Calculated properties

dipalladium silicide [P-62m, no. 189], vacancy-mediated migration of indium, substituting for Pd, as a complex with a vacant Pd site
functional: r2SCAN
net atomic charge of In from Bader analysis, lowest-energy state: 0.65 e
magnetic moment of In in the lowest-energy state: 0 μB
defect relaxation volume in the ground state: 8.2 Å^3
shortest In-Pd distance in the lowest-energy state: 2.66 Å
shortest In-Si distance in the lowest-energy state: 2.80 Å

w-aluminium nitride, zinc dopant on an aluminum site complexed with a lithium dopant on an aluminum site, -1 charge state, spin-1, near-Cs symmetry
functional: HSE06
total spin population on the Al atoms: 0.00 electrons
total spin population on the Li atoms: 0.07 electrons
total spin population on the N atoms: 1.91 electrons
total spin population on the Zn atoms: 0.02 electrons